HSE predicts that Ni$_{2}$Co$_{2}$Ru (001) in C2/m, #12 (10.6 Å thick layer) (remark: doubtful: it includes the strain energy of another functional's geometry) has a surface energy σ of 2.02 J m-2. r2SCAN+D3(BJ)-ATM gives PdRb$_{2}$F$_{6}$ (111) in Fm$\bar{3}$m, #225 (4.9 Å thick layer) a surface energy σ of 0.18 J m-2. r²SCAN gives NiSbO$_{2}$ (110) in C222$_{1}$, #20 (8.8 Å thick layer) (remark: doubtful: it includes the strain energy of another functional's geometry) a surface energy σ of 0.29 J m-2. PET-OMat-S (machine-learned potential) gives the (10-10) surface of BaRh2In in R-3m (8.0 Å film) a surface energy σ of 1.01 J m-2. HSE gives Cu$_{3}$Ni$_{2}$Y$_{2}$ (100) in C2/m, #12 (4.4 Å thick layer) (remark: doubtful: it includes the strain energy of another functional's geometry) a surface energy σ of 1.04 J m-2. r²SCAN gives ordered Zr$_{0.5}$Ti$_{0.5}$Si$_{2}$ (010) in P$\bar{1}$, #2 (15.1 Å thick layer) a surface energy σ of 1.67 J m-2. HSE gives NiCo$_{6}$Ti$_{5}$ (001) in Immm, #71 (17.8 Å thick layer) (remark: doubtful: it includes the strain energy of another functional's geometry) a surface energy σ of 2.57 J m-2. r²SCAN gives Ni$_{4}$Cr (110) in I4/m, #87 (3.9 Å thick layer) a surface energy σ of 2.87 J m-2. WC predicts that ScTe$_{4}$ (101) in P4/mcc, #124 (9.7 Å thick layer) (remark: doubtful: it includes the strain energy of another functional's geometry) has a surface energy σ of 0.35 J m-2. HSE12s gives Al$_{3}$AgTi$_{2}$ (11$\bar{2}$0) in P3m1, #156 (8.7 Å thick layer) (remark: doubtful: it includes the strain energy of another functional's geometry) a surface energy σ of 1.45 J m-2. GGA-PBEsol gives ordered W$_{0.5}$Mo$_{0.5}$ (100) in P4/nmm, #129 (4.4 Å thick layer) a surface energy σ of 3.20 J m-2. optB88-vdW predicts that FeLaSi$_{2}$ (100) in Cmcm, #63 (4.1 Å thick layer) (remark: doubtful: it includes the strain energy of another functional's geometry) has a surface energy σ of 1.73 J m-2. LDA predicts that Al$_{3}$Ga$_{2}$PAs$_{4}$ (100) in Imm2, #44 (8.0 Å thick layer) (remark: doubtful: it includes the strain energy of another functional's geometry) has a surface energy σ of 0.89 J m-2. rMS-RPBEl predicts that IrZrAs (11$\bar{2}$0) in P$\bar{6}$m2, #187 (10.8 Å thick layer) (remark: doubtful: it includes the strain energy of another functional's geometry) has a surface energy σ of 1.76 J m-2. r²SCAN predicts that Be$_{2}$LiNaAs$_{2}$ (11$\bar{2}$0) in P$\bar{3}$m1, #164 (5.7 Å thick layer) has a surface energy σ of 0.84 J m-2. r²SCAN predicts that Ti$_{2}$GeO$_{6}$ (001) in P4$_{2}$/mnm, #136 (13.2 Å thick layer) has a surface energy σ of 2.08 J m-2. PET-MAD-S 1.6 (machine-learned potential) predicts that Zn$_{3}$Ag$_{3}$Mg (10$\bar{1}$0) in P6$_{3}$/m, #176 (13.0 Å thick layer) has a surface energy σ of 1.02 J m-2. GGA-PBEsol predicts that Au$_{8}$Pd$_{3}$ (100) in C2/m, #12 (8.6 Å thick layer) has a surface energy σ of 1.51 J m-2. HSE predicts that Al$_{4}$Si (110) in I4/m, #87 (13.2 Å thick layer) (remark: doubtful: it includes the strain energy of another functional's geometry) has a surface energy σ of 1.04 J m-2. r²SCAN predicts that ordered Hf$_{0.5}$Zr$_{0.5}$B$_{2}$ (11$\bar{2}$0) in P6/mmm, #191 (4.7 Å thick layer) has a surface energy σ of 3.51 J m-2. r2SCAN+rVV10 predicts that CoZrGe (010) in Pnma, #62 (7.8 Å thick layer) has a surface energy σ of 2.54 J m-2. MACE-MPA-0 (machine-learned potential) predicts that Pt$_{3}$YAs (100) in I4mm, #107 (10.0 Å thick layer) has a surface energy σ of 1.13 J m-2. MEAM (force field) predicts that the (100) surface of TiPt7 in I4/mmm (9.7 Å film) has a surface energy σ of 2.55 J m-2. PET-OMat-S (machine-learned potential) predicts that AuNi$_{3}$Sb$_{8}$ (0001) in R$\bar{3}$, #148 (3.6 Å thick layer) has a surface energy σ of 0.45 J m-2.